DFT results

- PdZnIn4 (P4/mmm), (101) surface, 14.8 Å film: PBEsol DOS near E_F (about ±0.2 eV) 0.421 states/eV per atom
- (010)-oriented Mg₄La₂IrRh surface (#38), 4.1 Å thick film: PBEsol (remark: doubtful) DOS near E_F (about ±0.2 eV) 0.648 states/eV per atom
- MgSc₂Ni (#123): HSE12s DOS near E_F (about ±0.2 eV) 0.585 states/eV per atom, mean Fermi speed 4.493 10⁵ m/s
- Hf5Fe4Pd (P4/mmm), (110) surface, 8.7 Å film: r2SCAN DOS near E_F (about ±0.2 eV) 0.778 states/eV per atom
- NbMn₂S₆ (#12), 2D sheet, 2-layer-thick film: r2SCAN+D3(BJ) DOS near E_F (about ±0.2 eV) 0.317 states/eV per atom, spin polarisation near the Fermi level -65.98 %, maximum site-projected spin moment 2.876 μ_B
- (10-10)-oriented ZrIrAs surface (#189), 17.0 Å thick film: PBEsol DOS near E_F (about ±0.2 eV) 0.513 states/eV per atom
- (100)-oriented La₂PtGa surface (#11), 17.1 Å thick film: r2SCAN+SOC DOS near E_F (about ±0.2 eV) 0.858 states/eV per atom
- Ti₂W₃, (0001) thin film, approx. thickness: 9 Å, orientation: {111} (parent cubic basis), substitution: Ge for outermost Ti: LDA DOS near E_F (about ±0.2 eV) 0.891 states/eV per atom
- Hf₂WTiC₄ (#160): r2SCAN DOS near E_F (about ±0.2 eV) 0.219 states/eV per atom
- Ti5RhCo4 (P4/mmm): r2SCAN DOS near E_F (about ±0.2 eV) 0.713 states/eV per atom, spin polarisation near the Fermi level 53.03 %, maximum site-projected spin moment 1.387 μ_B
- (10-10)-oriented ScS surface (#194), 12.3 Å thick film: LDA DOS near E_F (about ±0.2 eV) 0.674 states/eV per atom
- (010)-oriented Sc₃P surface (#62), 8.3 Å thick film: PBEsol DOS near E_F (about ±0.2 eV) 1.168 states/eV per atom